Within PBEsol, Hf5BN4 [I4/m] is found to have a bulk modulus B of 259 GPa.